{"compound": "single B adatom on a clean WC(0001) slab terminated by W", "method": "r²SCAN+rVV10", "nearest-neighbour distance to W at the preferred adsorption site [Å]": 2.07, "height h at the preferred adsorption site, above the top atom of the clean surface [Å]": 1.34, "Bader partial charge at the energetically preferred site [e]": -0.70, "magnitude of the Hirshfeld atomic spin population N↑ − N↓ of the adatom at the minimum-energy site [Bohr magnetons]": 0.00}
{"compound": "single Sn adatom on the W(211) surface", "method": "PBEsol", "nearest-neighbour distance to W at the preferred adsorption site [Å]": 2.83, "height h at the preferred adsorption site, above the top atom of the clean surface [Å]": 1.49, "Bader partial charge at the energetically preferred site [e]": -0.12, "magnitude of the Hirshfeld atomic spin population N↑ − N↓ of the adatom at the minimum-energy site [Bohr magnetons]": 0.00}